La4NiN [Cmc21], (021) surface | r2SCAN | specific surface energy 0.68 J/m²